Calculated properties

elementary step HCOOH* → HCO* + OH* on Mo(110) at an O precoverage of 6.2 nm⁻², 1.12 nm² of surface per periodic cell | harmonic transition-state theory on rev-vdW-DF2 (remark: this method missed its lab check on clean surfaces' barriers; the layer rearranges into a higher form than its reference, and a lower one may exist) | log10 of the forward rate coefficient in s⁻¹ at 200 °C: 10.1 | log10 of the forward rate coefficient in s⁻¹ at 300 °C: 10.7 | log10 of the forward rate coefficient in s⁻¹ at 400 °C: 11.1 | lg(k_rev/s⁻¹) at 300 °C, site-normalised, unit coverages: -1.4
reaction Hf(CH3)2Cp2* → Hf(CH3)2(Cp)* + (Cp)* on Hf/N-terminated HfN(100) | harmonic transition-state theory on rev-vdW-DF2 (remark: this method missed its lab check on barriers; an adsorbed state has a lower form, perhaps behind a barrier; the saddle is mainly another motion than the bond's breaking) | log10 of the forward rate coefficient in s⁻¹ at 200 °C: 2.4 | log10 of the forward rate coefficient in s⁻¹ at 300 °C: 4.1 | log10 of the forward rate coefficient in s⁻¹ at 400 °C: 5.4
reaction HfCpCl3* → Hf(cyclo[CCHCHCHCH])Cl3* + H* on Si-terminated HfSi(210) (axes b < c < a) | harmonic transition-state theory on rev-vdW-DF2 (remark: this method missed its lab check on barriers; the barrier may be too low, as DFT didn't follow the whole path) | log10 of the forward rate coefficient in s⁻¹ at 200 °C: 4.8 | log10 of the forward rate coefficient in s⁻¹ at 300 °C: 6.3 | log10 of the forward rate coefficient in s⁻¹ at 400 °C: 7.3 | common logarithm of the reaction probability per molecule striking the surface from the gas at 300 °C: 0.0
the reaction CHCHCCHCHC* → CHCHCCH* + CHC* on Rh(100) | harmonic transition-state theory on r2SCAN+rVV10//rev-vdW-DF2 (remark: the same calculation in rev-vdW-DF2 missed its lab check on barriers) | log10 of the forward rate coefficient in s⁻¹ at 200 °C: 3.1 | log10 of the forward rate coefficient in s⁻¹ at 300 °C: 4.9 | log10 of the forward rate coefficient in s⁻¹ at 400 °C: 6.1 | lg(k_rev/s⁻¹) at 300 °C, site-normalised, unit coverages: 1.4
the reaction Al(CH3)3* → Al(CH3)2* + CH3* on Al-terminated γ-TiAl(110) precovered with 3.7 CH3CH(CH3)O per nm², 1.37 nm² cell | harmonic transition-state theory on r2SCAN+rVV10//rev-vdW-DF2 (remark: the same calculation in rev-vdW-DF2 missed its lab check on clean surfaces' barriers; an adsorbed state may be short-lived; it may split as it lands; the layer rearranges into a higher form than its reference, and a lower one may exist; the search may have missed a lower arrangement of the layer; the barrier may be far too high, as the top wasn't joined to the reactant; no saddle, as the path falls straight to the products; the slab's lower magnetic state isn't used) | log10 of the forward rate coefficient in s⁻¹ at 200 °C: 5.9 | log10 of the forward rate coefficient in s⁻¹ at 300 °C: 6.5 | log10 of the forward rate coefficient in s⁻¹ at 400 °C: 7.0
reaction Si2Cl6* → 2 SiCl3* on Co/Si-terminated CoSi(100) precovered with 1.9 (EtCp) per nm², 1.56 nm² of surface per periodic cell | harmonic transition-state theory on RPBE//rev-vdW-DF2 (remark: the barrier may be far too high, as the top wasn't joined to the reactant; no saddle, as the path falls straight to the products; may be too fast, as any rise to the separated fragments isn't counted; the reactant is unbound in this method, so this means little) | log10 of the forward rate coefficient in s⁻¹ at 200 °C: -4.9 | log10 of the forward rate coefficient in s⁻¹ at 300 °C: -2.0 | log10 of the forward rate coefficient in s⁻¹ at 400 °C: 0.0
surface reaction CHCHCHCHC_ads → CHCHCH_ads + CHC_ads on Mo5Si3(110), Si termination | harmonic transition-state theory on rev-vdW-DF2 (remark: this method missed its lab check on barriers) | log10 of the forward rate coefficient in s⁻¹ at 200 °C: 0.5 | log10 of the forward rate coefficient in s⁻¹ at 300 °C: 2.8 | log10 of the forward rate coefficient in s⁻¹ at 400 °C: 4.5 | lg(k_rev/s⁻¹) at 300 °C, site-normalised, unit coverages: 3.9
the reaction Al(CH3)Cl2* → AlCl2* + CH3* on Al/Ru-terminated RuAl(110) | harmonic transition-state theory on optB88-vdW//rev-vdW-DF2 (remark: the same calculation in rev-vdW-DF2 missed its lab check on barriers) | log10 of the forward rate coefficient in s⁻¹ at 200 °C: 8.7 | log10 of the forward rate coefficient in s⁻¹ at 300 °C: 9.4 | log10 of the forward rate coefficient in s⁻¹ at 400 °C: 9.8 | lg(k_rev/s⁻¹) at 300 °C, site-normalised, unit coverages: 10.7 | common logarithm of the reaction probability per molecule striking the surface from the gas at 300 °C: 0.0
reaction Pt(CH3)3(Cp)* → Pt(cyclo[CCHCHCHCH])(CH3)3* + H* on Si-terminated PtSi(011) (axes b < a < c) precovered with 5.7 Cl per nm², 1.58 nm² of surface per periodic cell | harmonic transition-state theory on rev-vdW-DF2 (remark: this method missed its lab check on clean surfaces' barriers; the surface itself rearranges; the layer rearranges into a higher form than its reference, and a lower one may exist; may be too fast, as any rise to the separated fragments isn't counted) | log10 of the forward rate coefficient in s⁻¹ at 200 °C: -0.8 | log10 of the forward rate coefficient in s⁻¹ at 300 °C: 1.4 | log10 of the forward rate coefficient in s⁻¹ at 400 °C: 2.9 | log10 of the reactive sticking coefficient at 300 °C, neglecting site blocking by the layer: -13.1
Al(CH3)3I* + Cu* → Al(CH3)2I* + Cu(CH3)* step on Al/Cu-terminated θ-phase CuAl2(101) | harmonic transition-state theory on optB88-vdW//rev-vdW-DF2 (remark: the same calculation in rev-vdW-DF2 missed its lab check on barriers; the saddle is only one stage's, and another may be higher; DFT didn't follow the whole path) | log10 of the site-normalized forward rate constant in s⁻¹ at unit coverages, 200 °C: 6.1 | log10 of the site-normalized forward rate constant in s⁻¹ at unit coverages, 300 °C: 7.1 | log10 of the site-normalized forward rate constant in s⁻¹ at unit coverages, 400 °C: 7.9
the reaction NiI* → Ni* + I* on Ni/Si-terminated NiSi(010) (axes b < a < c) | harmonic transition-state theory on optB88-vdW//rev-vdW-DF2 (remark: the same calculation in rev-vdW-DF2 missed its lab check on barriers) | log10 of the forward rate coefficient in s⁻¹ at 200 °C: 9.5 | log10 of the forward rate coefficient in s⁻¹ at 300 °C: 10.0 | log10 of the forward rate coefficient in s⁻¹ at 400 °C: 10.4 | lg(k_rev/s⁻¹) at 300 °C, site-normalised, unit coverages: 11.4
reaction ZrCpCl3* + H* → ZrCl3* + CpH* on Al-terminated D023-ZrAl3(110) | harmonic transition-state theory on rev-vdW-DF2 (remark: this method missed its lab check on barriers; only an estimate, as no saddle converged) | log10 of the site-normalized forward rate constant in s⁻¹ at unit coverages, 200 °C: -8.1 | log10 of the site-normalized forward rate constant in s⁻¹ at unit coverages, 300 °C: -4.5 | log10 of the site-normalized forward rate constant in s⁻¹ at unit coverages, 400 °C: -2.0 | lg(k_rev/s⁻¹) at 300 °C, site-normalised, unit coverages: 1.9
reaction Si3H8* → SiH3SiH2* + SiH3* on Si-terminated IrSi(011) (axes b < a < c) precovered with 7.6 Si per nm², 1.57 nm² of surface per periodic cell | harmonic transition-state theory on RPBE//rev-vdW-DF2 (remark: the reactant is unbound in this method, so this means little) | log10 of the forward rate coefficient in s⁻¹ at 200 °C: 4.9 | log10 of the forward rate coefficient in s⁻¹ at 300 °C: 6.1 | log10 of the forward rate coefficient in s⁻¹ at 400 °C: 7.0
reaction Ta((CH3)3CN)(N(CH3)2)2(NH)* + H* → Ta((CH3)3CN)(N(CH3)2)(NH)* + HN(CH3)2* on N-terminated ε-TaN(10-11) | harmonic transition-state theory on rev-vdW-DF2 (remark: this method missed its lab check on barriers) | log10 of the site-normalized forward rate constant in s⁻¹ at unit coverages, 200 °C: -8.2 | log10 of the site-normalized forward rate constant in s⁻¹ at unit coverages, 300 °C: -4.5 | log10 of the site-normalized forward rate constant in s⁻¹ at unit coverages, 400 °C: -2.0 | lg(k_rev/s⁻¹) at 300 °C, site-normalised, unit coverages: -8.4
SiH2I2* dissociation to SiH2I* + I* on the (112) face of Si-terminated tetragonal WSi2 carrying 4.8 CH3 per nm², 1.24 nm² of surface per periodic cell | harmonic transition-state theory on r2SCAN+rVV10//rev-vdW-DF2 (remark: the same calculation in rev-vdW-DF2 missed its lab check on clean surfaces' barriers; the barrier may be too high, as the path starts above the reactants' lowest state; the surface itself rearranges; the layer rearranges into a higher form than its reference, and a lower one may exist) | log10 of the forward rate coefficient in s⁻¹ at 200 °C: -2.8 | log10 of the forward rate coefficient in s⁻¹ at 300 °C: -0.2 | log10 of the forward rate coefficient in s⁻¹ at 400 °C: 1.6 | log10 of the reactive sticking coefficient at 300 °C, neglecting site blocking by the layer: -14.3
the reaction Cu(hfac)(cod)* + H* → Cu(cod)* + Hhfac* on Al/Cu-terminated η2-CuAl(001) (axes b < c < a), Hhfac: hexafluoroacetylacetone (enol), cod: 1,5-cyclooctadiene, hfac: hexafluoroacetylacetonate | harmonic transition-state theory on RPBE//rev-vdW-DF2 (remark: an adsorbed state has a lower form, perhaps behind a barrier; a lower path, on which other bonds change too, may exist; the path's real top is probably higher; probably too high; only an estimate, as no saddle converged) | log10 of the site-normalized forward rate constant in s⁻¹ at unit coverages, 200 °C: -0.9 | log10 of the site-normalized forward rate constant in s⁻¹ at unit coverages, 300 °C: 1.8 | log10 of the site-normalized forward rate constant in s⁻¹ at unit coverages, 400 °C: 3.6
surface reaction Ni(tmeda)Cl2(a) + Al(a) → Ni(tmeda)Cl(a) + AlCl(a) on a Ni(111) slab, tmeda: tetramethylethylenediamine | harmonic transition-state theory on rev-vdW-DF2 (remark: this method missed its lab check on barriers; no saddle was found on the path; further bonds break past the saddle) | log10 of the site-normalized forward rate constant in s⁻¹ at unit coverages, 200 °C: 12.5 | log10 of the site-normalized forward rate constant in s⁻¹ at unit coverages, 300 °C: 12.7 | log10 of the site-normalized forward rate constant in s⁻¹ at unit coverages, 400 °C: 12.8 | lg(k_rev/s⁻¹) at 300 °C, site-normalised, unit coverages: -2.1
surface reaction H2O2(ads) + Cl(ads) → OOH(ads) + HCl(ads) on Ir(111) bearing 7.8 preadsorbed Cl per nm², 1.03 nm² of surface per periodic cell | harmonic transition-state theory on r2SCAN+rVV10//rev-vdW-DF2 (remark: the same calculation in rev-vdW-DF2 missed its lab check on clean surfaces' barriers; the layer rearranges into a higher form than its reference, and a lower one may exist; the barrier may be too high, as the path starts above the reactants' lowest state; the saddle has no imaginary mode on a rigid slab; the search may have missed a lower arrangement of the layer; the saddle is mainly another motion than the bond's breaking; may be too fast, as any rise to the separated fragments isn't counted; a reactant or product has no intact minimum) | log10 of the site-normalized forward rate constant in s⁻¹ at unit coverages, 200 °C: -1.0 | log10 of the site-normalized forward rate constant in s⁻¹ at unit coverages, 300 °C: 1.3 | log10 of the site-normalized forward rate constant in s⁻¹ at unit coverages, 400 °C: 2.9
reaction Al(N(CH3)2)(Me-amd)* → Al(N(CH3)2)* + Me-amd* on Al-terminated NiAl(100), Me-amd: N,N'-dimethylacetamidinate | harmonic transition-state theory on RPBE//rev-vdW-DF2 | log10 of the forward rate coefficient in s⁻¹ at 200 °C: 13.0 | log10 of the forward rate coefficient in s⁻¹ at 300 °C: 13.1 | log10 of the forward rate coefficient in s⁻¹ at 400 °C: 13.1 | lg(k_rev/s⁻¹) at 300 °C, site-normalised, unit coverages: 8.3
elementary step *SiH2Cl2 → *SiHCl2 + *H on Si-terminated C54-TiSi2(111) in the presence of 10.3 preadsorbed CH3 per nm², 1.36 nm² of surface per periodic cell | harmonic transition-state theory on optB88-vdW//rev-vdW-DF2 (remark: the same calculation in rev-vdW-DF2 missed its lab check on clean surfaces' barriers; the surface itself rearranges; the layer rearranges into a lower form than its reference; an adsorbed state may be short-lived; the layer has a lower arrangement that the search missed; counts from the reactant's rearranged layer; may include a further rebuilding of the surface; the barrier may be too low, as DFT didn't follow the whole path) | log10 of the forward rate coefficient in s⁻¹ at 200 °C: -5.8 | log10 of the forward rate coefficient in s⁻¹ at 300 °C: -2.6 | log10 of the forward rate coefficient in s⁻¹ at 400 °C: -0.4
the reaction cyclo[CH2CH2CHCHCH]* → CpH* + H* on Al-terminated Ni2Al3(10-11) | harmonic transition-state theory on optB88-vdW//rev-vdW-DF2 (remark: the same calculation in rev-vdW-DF2 missed its lab check on barriers) | log10 of the forward rate coefficient in s⁻¹ at 200 °C: 2.7 | log10 of the forward rate coefficient in s⁻¹ at 300 °C: 4.6 | log10 of the forward rate coefficient in s⁻¹ at 400 °C: 5.9 | lg(k_rev/s⁻¹) at 300 °C, site-normalised, unit coverages: 3.3
the reaction Co(iPr-amd)2* → Co(CH3CH(CH3)NC(CH2)NCH(CH3)CH3)(iPr-amd)* + H* on Si-terminated CoSi2(111) precovered with 2.0 N(CH3)2 per nm², 1.49 nm² cell, iPr-amd: N,N'-diisopropylacetamidinate | harmonic transition-state theory on rev-vdW-DF2 (remark: this method missed its lab check on clean surfaces' barriers; may be too fast, as any rise to the separated fragments isn't counted) | log10 of the forward rate coefficient in s⁻¹ at 200 °C: 1.6 | log10 of the forward rate coefficient in s⁻¹ at 300 °C: 3.3 | log10 of the forward rate coefficient in s⁻¹ at 400 °C: 4.5 | log10 of the reactive sticking coefficient at 300 °C, neglecting site blocking by the layer: -4.8
the reaction Co(CH3C(CH2)CH3)(tmeda)Cl* → Co(tmeda)Cl* + CH3C(CH2)CH3* on Al/Co-terminated CoAl(110), tmeda: tetramethylethylenediamine | harmonic transition-state theory on RPBE//rev-vdW-DF2 (remark: a bond is so stretched that an adsorbate may be little more than its pieces) | log10 of the forward rate coefficient in s⁻¹ at 200 °C: 11.9 | log10 of the forward rate coefficient in s⁻¹ at 300 °C: 12.5 | log10 of the forward rate coefficient in s⁻¹ at 400 °C: 12.9
C2H2* → CHC* + H* reaction on SiCl-precovered (9.3 SiCl/nm²) RuSi(110) of CsCl type with Ru/Si termination, 0.97 nm² of surface per periodic cell | harmonic transition-state theory on rev-vdW-DF2 (remark: this method missed its lab check on clean surfaces' barriers; the surface itself rearranges; the layer rearranges into a lower form than its reference; the layer has a lower arrangement that the search missed) | log10 of the forward rate coefficient in s⁻¹ at 200 °C: -2.1 | log10 of the forward rate coefficient in s⁻¹ at 300 °C: 0.7 | log10 of the forward rate coefficient in s⁻¹ at 400 °C: 2.7
the reaction AlI3* → AlI2* + I* on Al/Sc-terminated Al3Sc(111) precovered with 2.5 (MeCp) per nm², 2.03 nm² cell | harmonic transition-state theory on r2SCAN+rVV10//rev-vdW-DF2 (remark: the same calculation in rev-vdW-DF2 missed its lab check on clean surfaces' barriers; the surface itself rearranges; it may split as it lands; may include a further rebuilding of the surface; may be too fast, as any rise to the separated fragments isn't counted) | log10 of the forward rate coefficient in s⁻¹ at 200 °C: 11.2 | log10 of the forward rate coefficient in s⁻¹ at 300 °C: 11.3 | log10 of the forward rate coefficient in s⁻¹ at 400 °C: 11.5
reaction MoI4* + H* → MoI3* + HI* on Mo/Si-terminated tetragonal MoSi2(110) | harmonic transition-state theory on optB88-vdW//rev-vdW-DF2 (remark: the same calculation in rev-vdW-DF2 missed its lab check on barriers; no saddle, and the path may rise further) | log10 of the site-normalized forward rate constant in s⁻¹ at unit coverages, 200 °C: -2.6 | log10 of the site-normalized forward rate constant in s⁻¹ at unit coverages, 300 °C: 0.2 | log10 of the site-normalized forward rate constant in s⁻¹ at unit coverages, 400 °C: 2.1 | lg(k_rev/s⁻¹) at 300 °C, site-normalised, unit coverages: 12.8
the reaction Ru(acac)2(CO)2* → Ru(acac)(CO)2* + acac* on Ru(0001) precovered with 5.7 CO per nm², 1.59 nm² cell, acac: acetylacetonate | harmonic transition-state theory on rev-vdW-DF2 (remark: this method missed its lab check on clean surfaces' barriers; a lower path may have been missed; DFT didn't follow the whole path; may be too fast, as any rise to the separated fragments isn't counted) | log10 of the forward rate coefficient in s⁻¹ at 200 °C: 1.9 | log10 of the forward rate coefficient in s⁻¹ at 300 °C: 4.0 | log10 of the forward rate coefficient in s⁻¹ at 400 °C: 5.5
the reaction CCHCHCHCHC* → CCHCHCHCC* + H* on Pt(111) | harmonic transition-state theory on rev-vdW-DF2 (remark: this method missed its lab check on barriers) | log10 of the forward rate coefficient in s⁻¹ at 200 °C: 1.4 | log10 of the forward rate coefficient in s⁻¹ at 300 °C: 3.4 | log10 of the forward rate coefficient in s⁻¹ at 400 °C: 4.9 | lg(k_rev/s⁻¹) at 300 °C, site-normalised, unit coverages: 5.2
the reaction CH3CHCH* → CH3CCH* + H* on Si/Ti-terminated Ti5Si3(0001) | harmonic transition-state theory on r2SCAN+rVV10//rev-vdW-DF2 (remark: the same calculation in rev-vdW-DF2 missed its lab check on barriers; run without spin, with rev-vdW-DF2's change with spin added; the program warned about an electronic state; no saddle, as the path falls straight to the products) | log10 of the forward rate coefficient in s⁻¹ at 200 °C: 12.8 | log10 of the forward rate coefficient in s⁻¹ at 300 °C: 12.7 | log10 of the forward rate coefficient in s⁻¹ at 400 °C: 12.6 | lg(k_rev/s⁻¹) at 300 °C, site-normalised, unit coverages: -5.6
MoO2Br2(ads) → MoO2Br(ads) + Br(ads) on Mo3Si(110) (Si termination, I precoverage 5.9 nm⁻²), 1.35 nm² of surface per periodic cell | harmonic transition-state theory on RPBE//rev-vdW-DF2 (remark: the layer rearranges into a higher form than its reference, and a lower one may exist; the barrier may be far too high, as the path may not begin at the reactant's lowest pose; only an estimate, as no saddle converged; may be too fast, as any rise to the separated fragments isn't counted; the reactant is unbound in this method, so this means little) | log10 of the forward rate coefficient in s⁻¹ at 200 °C: 8.4 | log10 of the forward rate coefficient in s⁻¹ at 300 °C: 9.1 | log10 of the forward rate coefficient in s⁻¹ at 400 °C: 9.6
the reaction SiHCl3* → SiCl3* + H* on Si-terminated NiSi2(111) precovered with 8.7 Cl per nm², 1.15 nm² cell | harmonic transition-state theory on r2SCAN+rVV10//rev-vdW-DF2 (remark: the same calculation in rev-vdW-DF2 missed its lab check on clean surfaces' barriers; the surface itself rearranges; the barrier may be too high, as the path starts above the reactants' lowest state; the layer rearranges into a higher form than its reference, and a lower one may exist; may be too fast, as any rise to the separated fragments isn't counted) | log10 of the forward rate coefficient in s⁻¹ at 200 °C: -17.1 | log10 of the forward rate coefficient in s⁻¹ at 300 °C: -11.9 | log10 of the forward rate coefficient in s⁻¹ at 400 °C: -8.2
decomposition of surface-bound ZrF4 to surface-bound ZrF3 and F on Si-terminated ZrSi2(021) (c < a < b) | harmonic transition-state theory on r2SCAN+rVV10//rev-vdW-DF2 (remark: the same calculation in rev-vdW-DF2 missed its lab check on barriers; an earlier saddle may be higher; only an estimate, as no saddle converged) | log10 of the forward rate coefficient in s⁻¹ at 200 °C: 8.5 | log10 of the forward rate coefficient in s⁻¹ at 300 °C: 9.5 | log10 of the forward rate coefficient in s⁻¹ at 400 °C: 10.2 | lg(k_rev/s⁻¹) at 300 °C, site-normalised, unit coverages: 7.1 | common logarithm of the reaction probability per molecule striking the surface from the gas at 300 °C: 0.0